Calculated properties

| formula | space group | case | theory | result |
|---|---|---|---|---|
| WMo2S3Se3 | #8 | - | PBE+D3(BJ) | average volume per atom 18.5 Å^3/atom |
| BAlN2 | #115 | O-on-N substitution (O(N)), -1% biaxial strain in the (001) plane (indexed on the ordered cell), 6.25% O doping | PBE+D3 | calculated largest E_g near the Fermi energy 1.864 eV; calculated HOMO-LUMO energy gap ΔE_HL 0.000 eV |
| CdS | - | thin film exposing the (11-20) face, thickness ~8 Å, Se replacing the outermost S atoms | DFT (LDA) | ionization energy 6.21 eV |
| Ti2NbAl3 | P-3m1 | (10-10) surface, 7.8 Å film | DFT (PBEsol) | mean NN distance 2.654 Å; height difference between the highest and lowest nuclei in the film 6.662 Å; minimum interatomic distance 2.609 Å |